{"formula": "Cd2Zn2STe3", "sg": "Pm", "xc": "HSE", "theoretical maximum gap around the Fermi energy [eV]": 1.608, "theoretical HOMO-LUMO energy gap ΔEHL [eV]": 1.608}
{"formula": "KCrSeTe", "sg": "R3m", "xc": "r²SCAN", "highest spin magnetic moment among all atomic sites [μ_B]": 3.241}
{"formula": "Cu5Al2Si", "sg": "I4/mmm", "case": "(100) surface, t_film = 9.4 Å", "xc": "optB86b-vdW", "remark": "doubtful", "N(E) within ~0.2 eV of EF [states/eV per atom]": 0.375}
{"formula": "GeSe2", "sg": "C2/m", "case": "Cl_Se, 1 in every 24 substituted", "xc": "HSE06+D3(BJ)", "remark": "doubtful: a missing or small moment may come from starting with too little spin, or none", "energy of substitution [eV]": 0.54}